r2SCAN + spin-orbit coupling gives CB electrons in wurtz-kesterite Li2Se4SnZn a (PF/τ)_max (300 K, abs(S) ≥ 100 μV/K) of 9.0 ×10¹⁰ W/(m K² s).
r2SCAN + spin-orbit coupling gives holes in the valence band of Be2CuGaSe4 [I-42m, no. 121] a thermoelectric power (TEP) at 300 K with doping of 1e+18 per cubic centimetre of 503 μV K⁻¹, a thermoelectric power (TEP) at 300 K with doping of 1e+19 per cubic centimetre of 316 μV K⁻¹, a thermoelectric power (TEP) at 300 K with doping of 1e+20 per cubic centimetre of 166 μV K⁻¹ and a thermoelectric power (TEP) at 300 K with doping of 1e+21 per cubic centimetre of 70 μV K⁻¹.
r2SCAN+rVV10 predicts that AuSe2Y [Pmn2_1, no. 31] has a first-neighbor distance r(Au–Se) of 2.43 Å and a first-neighbor distance r(Y–Se) of 2.85 Å.
r²SCAN gives CeHf3O8 [P1, no. 1] (remark: signs depend on the cell's orientation) a bare electronic contribution to r32 of -0.77 pm/V, a bare electronic contribution to r22 of 1.61 pm/V, a bare electronic contribution to r12 of -0.55 pm/V, a bare electronic contribution to r11 of -1.12 pm/V, a bare electronic contribution to r33 of 0.10 pm/V and a bare electronic contribution to r43 of -0.77 pm/V.